Simulation summary

crystal	symmetry	case	functional	electron affinity χ [eV]
ScAlO3	P21/m	(010) face, 9.7 Å film	HSE	1.4
BeCu2I4	I-42m	(101) face, 21.0 Å film	HSE	2.4
CsRbPdSe2	Imm2	(010) surface, 7.6 Å film	HSE	2.3
BaNiAuP	P4/nmm	(101) surface, 3.7 Å film	GGA-PBEsol	4.2
Pb3S2Se	Immm	(010) face, 12.0 Å film	r²SCAN+SOC	3.5
InGaSb2	Pmc21	(110) surface, 15.4 Å film	GGA-PBEsol	4.0
AlSiTe	R-3m	2D sheet, 2 layers	rVV10	3.6
Na4InBr5	I4/m	(100) face, 14.4 Å film	HISS+SOC	1.7
Sr2ScNbO6	P21/c	(010) face, 8.5 Å film	HSE03	2.5
InAl3P2Sb2	R3m	(11-20) surface, 8.4 Å film	GGA-PBEsol	4.2
SrCaZnAs2	Cmc21	(110) face, 8.2 Å film	vdW-DF3-opt2	2.6
BeHg3S4	I-42m	(100) surface, 14.0 Å film	HSE	5.5
BSe	Fmm2	sheet, 3 layers	HSE06+D3	2.7
HfSeTe	C2/m	2D sheet, 2 layers	r²SCAN+D3(BJ)	4.9
HgZn4SeTe4	Cm	(010) face, 6.4 Å film	r²SCAN	3.5
TlCdSb	Pnma	(010) face, 7.4 Å film	HSE	3.9
Cd3SeTe2	Cc	(010) face, 6.7 Å film	SOGGA	3.9
OsTe2	Pnnm	(010) surface, 16.0 Å film	r²SCAN	4.8
Na4TlI5	Immm	(010) surface, 13.2 Å film	MS-B86bl	1.9
Sn2Se3	Pnma	(001) face, 7.1 Å film	MS1	4.6
Cd4HgTe5	Cm	(010) surface, 9.2 Å film	GGA-PBEsol	4.0
NiAs-type MgTe	-	(11-20) face, 12.5 Å film	DFT-LDA	4.4
MgGaAs	C2	(001) face, 22.5 Å film	r²SCAN+D3(BJ)-ATM	3.0
Pb4CdS5	I4	(110) face, 6.5 Å film	HISS	2.6